First-principles data

## amorphous gallium zinc oxide with an atomic Ga:Zn ratio of 2:1, O atom (bonded to 2 Ga and 1 Zn at 1.86 to 1.97 Å), quenched, defect-free, sample ID 6
LAK on r2SCAN geometries results
remark: such values missed their lab check; a learned potential made the glass
quadrupole coupling C_Q of ¹⁷O: 4.98 MHz

## 4H-silicon carbide in P6_3mc, Mo-for-Si substitution, 4H polytype, charge -1, spin 3/2, on the quasi-cubic site of Si, about Cs symmetry, nucleus: Mo with 4 C at 2.05 to 2.09 Å, part of the defect and with the most spin
r2SCAN on HSE06 geometries results
remark: transition-metal guests' couplings missed their lab check; the orbital term is left out, and may be large
isotropic ⁹⁵Mo hyperfine coupling a: 39.2 MHz
axial ⁹⁵Mo hyperfine coupling b (A∥ = a + 2b): -6.56 MHz

## ordered inverse spinel zinc orthostannate in P4_122, Pd interstitial defect
r2SCAN results
remark: the spin is unsure; a lower state may be missing
unpaired electrons (charge +4): 0.0
unpaired electrons (charge +3): 1
unpaired electrons (charge +1): 1
unpaired electrons (charge 0): 0.0
local moment on the Pd atom (charge +3, in its PAW sphere): 0.63 μB
local moment on the Pd atom (charge +1, in its PAW sphere): 0.62 μB

## HfZrO4 in Pc, Al on Hf's site next to Ti on Hf's site, polar orthorhombic phase, Hf and Zr in alternate (001) planes, charge 0, spin 1/2, about C1 symmetry, nucleus: Al with 6 O at 1.87 to 2.02 Å, part of the defect, 1.87 Å from the atom with the most spin
PBEsol on HSE06 geometries results
remark: a lower, rearranged state exists; the isotropic part lacks core polarization
isotropic ²⁷Al hyperfine coupling a: -25.7 MHz
axial ²⁷Al hyperfine coupling b (A∥ = a + 2b): 1.07 MHz

## Pd diffusion along the [1-100] symmetric tilt boundary with a (11-22) boundary plane in hcp Ru
r2SCAN results
remark: this method missed its lab check
segregation energy from its most stable site in bulk Ru (negative if bound): -0.25 eV

## splitting of CF3C(O)2CC(CF3)O* into co-products CC(CF3)O* and CF3C(O)O* on the (100) face of iridium
optB88-vdW//rev-vdW-DF2 results
remark: the same calculation in rev-vdW-DF2 missed its lab check
activation barrier from the adsorbed reactant: 0.43 eV

## tantalum diboride in P6/mmm, Cd-for-Ta substitution
r2SCAN results
remark: not checked against measurements; the ideal crystal is unstable in this method
solution energy (against bulk Cd and bulk Ta): 4.50 eV

## amorphous phase of In-Ga-Zn-O with 5:1:3 cation stoichiometry, O atom (neighbours Ga at 1.83 Å (which has 4 O), In at 2.08 Å (6 O), In at 2.14 Å (5 O), In at 2.34 Å (6 O); 2.61 Å from the defect) at interstitial H (charge -1; as H on metal; nearest metals In at 2.0 Å, In at 2.0 Å, Zn at 2.6 Å, Zn at 3.0 Å and Ga at 3.2 Å)
r2SCAN results
remark: not checked against measurements; a learned potential made the glass; usually not the lowest form at this charge; without the cell's charged background, about 0.2 eV higher per unit of positive charge; with the core hole its sign may differ
initial-state O 1s binding-energy shift (relative to its element's mean in the defect-free film): -0.04 eV
initial-state O 1s binding-energy shift (relative to the same atom without the defect): -0.20 eV

## initially pristine α-Al2O3(1-102) with HF adsorbed at 12.3 nm⁻², removal of one surface atom as H2O(g), simulation cell with a 1.22 nm² cross-section parallel to the surface
HSE06//r2SCAN+rVV10 results
remark: not checked against measurements; a rebuilt layer, which a real surface needn't reach; an upper bound
removal energy (at the easiest site found, with any ligands taken from the surface): 0.64 eV

## CoAl in Pm-3m, randomly placed interstitial C atoms, 11.8 per 100 lattice sites, begun with parallel moments
PBEsol results
remark: a cell changed shape, which a film might not allow; not fully relaxed
typical distance from C to the nearest C: 3.28 Å
typical distance from C to the nearest Al: 2.07 Å
typical distance from C to the nearest Co: 1.73 Å
typical distance from Al to the nearest Al: 2.77 Å
typical distance from Al to the nearest Co: 2.41 Å
typical distance from Co to the nearest Co: 2.71 Å

## low-cristobalite SiO2(101) (single-silanol coverage: 4.9 nm⁻²), band of the bend of OH bonded to Si (the higher in wavenumber of 2 such; one mode per cell) at the reacting site after the step Ge-O-H* + Hf(NMe2)4 → Ge-O-Hf(NMe2)3* + HNMe2 (earlier: GeCl4 binds at O-H and loses Cl as HCl, then H2O replaces the grafted group's Cl with OH, releasing HCl (three times)), cell covering 1.6 square nanometres
r2SCAN+rVV10 results
remark: such values missed their lab check in r2SCAN+rVV10; the product may have lower forms
harmonic wavenumber: 1120 cm-1
harmonic wavenumber with D in place of H: 825 cm-1

## α-AlF3(01-12) at its sixfold site, reaction Al(C2H5)* + F* + Zn(C2H5)2(g) → Al(C2H5)2* + ZnF(C2H5)(g) at a top Al atom (originally bonded to 6 F), 1.92 nm² cell
RPBE//r2SCAN+rVV10 results
remark: not checked against measurements; a state may be metastable
reaction energy of the ligand's uptake: 2.28 eV

## substitutional C_Si at the coincidence-site interface of C54-structure TiSi2(001) with the (0001) surface of Ru, interfacial solute concentration 1 atom per 0.79 nm², surface meshes matched 1:3, azimuthal rotation 29.9°, epitaxial strains in Ru of 2% and 1.4%, Miller indices for a < b < c
r2SCAN results
remark: this method missed its lab check; an idealized interface, with no sites tried inside the Ru; may depend strongly on the coverage; the conductor would break within itself first
Rice-Wang change in the work of separation per solute atom (negative if embrittling) (solute on the Ru fracture surface): -1.96 eV
change in the work of separation per area (solute on the Ru fracture surface): -0.40 J/m²

## amorphous phase of In-Ga-Zn-O with 4:1:1 cation stoichiometry, H atom (neighbours Zn at 1.67 Å (which has 3 O), In at 2.14 Å (5 O); nearest O at 2.39 and 2.71 Å) at an O vacancy with one H 2.0 Å away (charge 0; as H on metal; the missing O was bonded to 3 In and 1 Zn; the metals nearest to the vacant site are In at 1.9 Å, Ga at 1.9 Å, In at 2.5 Å, In at 3.0 Å and Zn at 3.0 Å)
LAK on r2SCAN geometries results
remark: not checked against measurements; a learned potential made the glass; the structure isn't a minimum in HSE06; it may ionize in a larger cell; this form is never the stable one in HSE06
isotropic ¹H hyperfine coupling: 89 MHz
principal ¹H hyperfine value (smallest in size): 86.0 MHz
principal ¹H hyperfine value (middle in size): 87.0 MHz
principal ¹H hyperfine value (largest in size): 94.0 MHz

## GaMe3 adsorbed on AlN(0001), with three F for every four top Al atoms, coverage 1.00 per nm², reacted: split into GaC2H6 (on Al and F) and CH3 (on Al), 1 Ga-C bond opened
HSE06-D3//r2SCAN+rVV10 results
remark: not checked against measurements; the slab has an unscreened polarization field; other products may be lower
reactive adsorption energy from the gas (negative if exothermic): -3.10 eV

## gas-phase dissociative electron attachment e⁻ + SbCl2(NHtBu) → SbCl2 + NHtBu⁻
CCSD(T)//ωB97X-D3(BJ) results
remark: not checked against measurements
thermochemical threshold energy at 0 K: 1.95 eV

## h-BN in P63/mmc, Si on B's site, at the measured lattice, charge 0, spin 1/2, about C3v symmetry, nucleus: Si with 3 N at 1.69 Å, part of the defect and with the most spin
HSE06 results
remark: the isotropic part lacks core polarization
isotropic ²⁹Si hyperfine coupling a: -806 MHz
axial ²⁹Si hyperfine coupling b (A∥ = a + 2b): -61.9 MHz

## monoclinic gallium(III) oxide, Ca-for-Ga substitution, Q = +1, S = 1, Ga site, CN 6, avg. d(Ga–O) = 2.00 Å, ~C1
r2SCAN on HSE06 geometries results
net spin on all the Ca atoms: 0.00 electrons
net spin on all the Ga atoms: -0.04 electrons
net spin on all the O atoms: 2.05 electrons

## 6L MoS2 with layer sequence AbA–BcB–CaC–BcB–AbA–BcB (bottom to top), sites labeled bottom to top, uppercase for anions and lowercase for cations
LDA results
remark: not checked against measurements
spacing between the facing atomic planes of layers 1 and 2 (from the bottom): 2.889 Å
spacing between the facing atomic planes of layers 2 and 3 (from the bottom): 2.894 Å
spacing between the facing atomic planes of layers 3 and 4 (from the bottom): 2.895 Å
spacing between the facing atomic planes of layers 4 and 5 (from the bottom): 2.896 Å
spacing between the facing atomic planes of layers 5 and 6 (from the bottom): 2.892 Å

## Pd_Rh in Rh(111) (site depth 2.2 Å)
RPBE on rescaled rev-vdW-DF2 geometries results
remark: the same calculation in rev-vdW-DF2 missed its lab check on pure metals
substitution energy (Pd taken from solid Pd, Rh returned to solid Rh): 0.33 eV
segregation energy (from the like site 4.3 Å deep, negative if this site is favored): 0.01 eV

## gas-phase Sn(N(CH3)2)4 + HI → Sn(N(CH3)2)3I + HN(CH3)2
ωB97X-D3(BJ) results
reaction entropy at 298 K and 1 bar: 26.2 J/(mol K)
zero-point contribution to the reaction enthalpy: 17.6 kJ/mol

## conversion of adsorbed Mo(acac)3 into adsorbed Mo(CH3C(O)CC(CH3)O)(acac)2 plus adsorbed H on Mo(110) covered beforehand with 24.0 B per nm², 1.75 nm² cell, acac: acetylacetonate
RPBE//rev-vdW-DF2 results
remark: the search may have missed a lower arrangement of the layer; the reactant is unbound in this method, so this means little
activation barrier from the adsorbed reactant: 0.95 eV

## interstitial C near the interface of SiO2 on the polar faces of 4H-SiC (model 3), 1.9 Å into the 4H-SiC from interface 1, the Si face, (0001), of 4H-SiC against SiO2, bonded to 1 C + 2 Si at charge +2, bonded to 4 Si at charge -2
HSE06 results
remark: one site in one model; the defect moves or rebonds away from this site; its depth differs with its charge; this method missed its lab check
effective correlation energy U (charge +1): 0.56 eV
effective correlation energy U (charge 0): 0.89 eV
effective correlation energy U (charge -1): 0.90 eV

## structurally distorted (100)-oriented cubic TaN with a bare surface, C atom (bonded to H, 2 C and Mg; one of 4 alike) of intact adsorbed MgCp2, at a coverage of 0.65/nm²
r2SCAN on r2SCAN+rVV10 geometries results
remark: the thin slab distorts; the surface is metastable, as it has a lower form; partly dissociated, with a bond stretched by over 18%
Bader charge of C (ground state): -0.23 e
Bader charge of C (with the core hole, counting its charge): -1.32 e
adsorbate's gain of Bader electrons with the core hole (which overstates the charge transfer): 0.67
range of the initial-state C 1s shifts over the like atoms (highest less lowest): 0.09 eV

## AlHCl2* → AlCl2* + H* on θ-CuAl2(101) (Al/Cu-terminated)
r2SCAN+rVV10//rev-vdW-DF2 results
remark: this method puts whole depositions too far uphill
reaction energy (each species adsorbed separately): -0.29 eV

## hafnium nitride in Fm-3m, stretched along [110], otherwise unconstrained
RPBE results
remark: not checked against measurements; in r2SCAN an instability sets in before the peak
engineering tensile strain at the peak stress: 30 %

## antipolar orthorhombic (Pbca) HfO2 with Sc on 6.25% of the cation sites and compensating vacancies on 1.56% of the O sites, clamped to the polar phase's (001) plane at -2% biaxial strain, in its own lowest orientation, one quasi-random Hf30Sc2O63 cell
r2SCAN results
remark: not checked against measurements
shortest edge of the pseudocubic cell: 4.929 Å
middle edge of the pseudocubic cell: 5.135 Å
longest edge of the pseudocubic cell: 5.236 Å

## NaTaO3 with the perovskite structure, (110) film at +2% biaxial strain, space group Pna21, pseudocubic axes a ≤ b, single domain at 0 K and fixed strain
LDA results
remark: the same calculation in r2SCAN+rVV10 missed its lab check; functionals disagree on how polar it is; the cell is polar, so this may be a frozen ferroelectric's response; the soft mode is very sensitive to the pseudopotentials
permittivity between fields of ±1 MV/cm (normal to the film): 93.9
polarization induced by 1 MV/cm (normal to the film): 8.22 μC/cm²
energy density stored at 1 MV/cm (normal to the film): 4.02 J/cm³

## wurtzite GaN in P63mc, Li on Ga's site next to interstitial F, charge -1
r2SCAN results
remark: such values missed their lab check, which had only other elements
initial-state Ga 2p binding-energy shift from the perfect crystal (mean over 2 atoms 3.4 Å from the defect's centre): -0.62 eV

## amorphous In-Ga-Zn oxide (In:Ga:Zn = 3:2:1), O atom (neighbours In at 2.06 Å (which has 5 O), In at 2.07 Å (5 O), In at 2.08 Å (6 O); 2.41 Å from the defect) at an O vacancy (charge +2; the missing O was bonded to 4 In; nearest metals In at 2.4 Å, In at 2.4 Å, In at 2.6 Å, In at 2.7 Å and Ga at 3.3 Å)
HSE06 ΔSCF on r2SCAN geometries results
remark: not checked against measurements; a learned potential made the glass; includes a lasting rearrangement of the glass; without the cell's charged background, about 0.2 eV higher per unit of positive charge
core-level O 1s binding-energy shift (relative to its element's mean in the defect-free film): -0.26 eV

## single Ag atom adsorbed on the Pt(111) surface at a biaxial tensile strain of 3%
transition-state theory on PBEsol results
remark: not checked against measurements
rate per path of hopping in the easiest direction (25 °C): 4.3e+09 s⁻¹
rate per path of hopping in the easiest direction (100 °C): 1.4e+10 s⁻¹
rate per path of hopping in the easiest direction (250 °C): 5.7e+10 s⁻¹

## pristine Cu2O(111), C atom (in C2H5; bonded to 2 H and C, and to O of the surface) of reacted AlEt3 (split into C4H10Al (on Cu and O) and C2H5O (with O from the slab, with no bond to the surface)), at a coverage of 0.81/nm²
r2SCAN+rVV10 results
remark: another termination may be more stable; the surface is metastable, as it has a lower form; other products may be lower
bond length C-H: 1.10 Å
bond length C-C: 1.51 Å
bond length C-O (to the surface): 1.44 Å
height above the adsorbate-free surface's top heavy atom: 2.2 Å